Computed values

Within LDA, TiIrCo2 intermetallic (P4/mmm) is found to have a density of states within about 0.4 eV of the Fermi energy of 1.232 states/eV per atom. H-phase Ti2AlC was studied in vdW-DF-cx, where its density of states within about 0.4 eV of the Fermi energy equals 0.402 states/eV per atom. A sheet of GeSbTe3 was studied in vdW-DF-cx, where its density of states within about 0.4 eV of the Fermi energy equals 0.511 states/eV per atom. Hg substituting for Na in sodium indium germanide (NaInGe) (F-43m) (1 in 8) was studied in LDA, where its density of states within about 0.4 eV of the Fermi energy equals 0.203 states/eV per atom. Ti6Co5Cu (Immm) was studied in GGA-PBEsol, where its density of states within about 0.4 eV of the Fermi energy equals 1.119 states/eV per atom, its spin polarization near E_F equals 12.12 %, its arithmetic mean of the Voigt and Reuss shear moduli equals 51.71 GPa, its E_VRH equals 141.3 GPa, its highest spin moment of any atom equals 0.788 μB and its Poisson's ratio from the Hill-averaged bulk and shear moduli equals 0.367. ZrPd6Bi intermetallic (P4/mmm) was studied in GGA-PBEsol, where its density of states within about 0.4 eV of the Fermi energy equals 0.421 states/eV per atom. Within rMS-RPBEl, Ir2RhCo4Ni intermetallic (P4/mmm) is found to have a density of states within about 0.4 eV of the Fermi energy of 1.160 states/eV per atom, a spin polarization near E_F of -16.44 % and a highest spin moment of any atom of 2.032 μB. Within vdW-DF3-opt2, Pd3Nb6S16Br2 (P1) (far pair) is found to have a density of states within about 0.4 eV of the Fermi energy of 0.228 states/eV per atom. Within r²SCAN+SOC, a neutral Au-on-Ag antisite in Au2Ag intermetallic (Pnma) (24-atom cell) is found to have a density of states within about 0.4 eV of the Fermi energy of 0.261 states/eV per atom. Within HSE, Sn substituting for Sc in scandium monotelluride (P6_3/mmc) (6.25% Sn) is found to have a density of states within about 0.4 eV of the Fermi energy of 0.458 states/eV per atom. A neutral C monovacancy (next to 2 Hf and 4 Ti) in ordered Hf0.5Ti1.5C (P-3m1) (36-atom cell) was studied in GGA-PBEsol, where its density of states within about 0.4 eV of the Fermi energy equals 0.864 states/eV per atom. Within HSE12s, a neutral Cu-on-Al antisite (site 2 of 4) in Rh2CuAgAl8 intermetallic (P-1) (24-atom cell) is found to have a density of states within about 0.4 eV of the Fermi energy of 0.193 states/eV per atom. Within r²SCAN, Ge substituting for Sn in L12 Ni3Sn (Pm-3m) (1 in 8) is found to have a density of states within about 0.4 eV of the Fermi energy of 0.777 states/eV per atom. Within r²SCAN+rVV10, P substituting for In in Bi2Te3-type indium(III) telluride (1 in 14) is found to have a density of states within about 0.4 eV of the Fermi energy of 0.135 states/eV per atom. Within r²SCAN+SOC, AuAgCuIn (P3m1) is found to have a density of states within about 0.4 eV of the Fermi energy of 0.268 states/eV per atom. RuCuSn4 intermetallic (Fmmm) was studied in SOGGA, where its density of states within about 0.4 eV of the Fermi energy equals 0.390 states/eV per atom. Within LDA, Ba substituting for Sr (site 1 of 2) in Sr3SbO6 (R-3) (1 in 12) (remark: doubtful: the average over energy may be far from the value at the Fermi level itself, and can even change the other way) is found to have a density of states within about 0.4 eV of the Fermi energy of 0.812 states/eV per atom. ZrNi6Ge6 (P-31m) was studied in r²SCAN, where its density of states within about 0.4 eV of the Fermi energy equals 0.595 states/eV per atom. lanthanum cobalt palladium germanide (La2CoPd3Ge4) (P4mm) was studied in LDA, where its density of states within about 0.4 eV of the Fermi energy equals 0.669 states/eV per atom. Within SG4, Nb substituting for U (20-fold site) in UCo3 (R-3m) (11.1% Nb) is found to have a density of states within about 0.4 eV of the Fermi energy of 1.533 states/eV per atom. Sc7BiTe2Se2 (P1) (close pair) was studied in LDA, where its density of states within about 0.4 eV of the Fermi energy equals 0.930 states/eV per atom. La2Ir2ZnPd intermetallic (C2/m) was studied in HSE, where its density of states within about 0.4 eV of the Fermi energy equals 0.327 states/eV per atom, its arithmetic mean of the Voigt and Reuss shear moduli equals 45.14 GPa, its E_VRH equals 121.2 GPa, its E_mix (ref. LaIrPd and LaIrZn, both Imma) equals -88.56 meV atom⁻¹, its Poisson's ratio from the Hill-averaged bulk and shear moduli equals 0.342 and its polycrystalline P-wave velocity equals 3.960 km s⁻¹. Within GGA-PBEsol, a neutral Bi monovacancy (site 1 of 2) in calcium bismuth ruthenium oxide (CaBi2RuO6) (R3) (30-atom cell) is found to have a density of states within about 0.4 eV of the Fermi energy of 0.286 states/eV per atom, a spin polarization near E_F of 0.52 %, a total spin moment per cell of 8.291 μB and a highest spin moment of any atom of 1.524 μB. ZrTiNb2Ni4Si8 (I4mm) was studied in r²SCAN, where its density of states within about 0.4 eV of the Fermi energy equals 0.601 states/eV per atom and its E_mix (ref. TiNbNi2Si4 and ZrNbNi2Si4, both P4mm) equals 12.67 meV atom⁻¹.